First-principles data

At the r2SCAN+rVV10 level, Ga(NH2)F2 (space group Cmcm) shows a V/N of 9 Å³/atom.
At the r2SCAN level, Pd4Be3Al (space group Im-3m) shows a net magnetic moment μ of 0.0 μ_B/atom.
At the r2SCAN level, NaLi2Sb (space group I-4m2) shows a ΔE_f of -0.7 eV/atom.
According to r2SCAN+rVV10, ZnInN (space group P4/nmm) has a solar absorption efficiency of a flat surface of 44 %, a negative of the ratio of the real to the imaginary part of the permittivity at 633 nm of 0.17 and a reflectance at 633 nm of 52 %.